Simulation summary

crystal	case	theory	remark	result
H/Si(111) (1 ML, one H on each top Si)	F atom (in ClF, which has no bond to the surface; bonded to Cl) of reacted ClF3 (split into ClF (with no bond to the surface) and 2 × F (on Si)), coverage 0.87 × 10¹⁴ cm⁻²	r2SCAN ΔSCF on r2SCAN+rVV10 geometries	not checked against measurements; other products may be lower	initial-state part of the F 1s shift (relative to F bonded to Cl in gaseous ClF3, the mean over its unlike such atoms) -0.35 eV
gaseous i-C3F7I	name: heptafluoro-2-iodopropane	ωB97M-V//ωB97X-D3(BJ)	-	energy of the optimised cation relative to the vertically ionised molecule -0.18 eV; energy of the optimised anion relative to the vertically formed anion -1.48 eV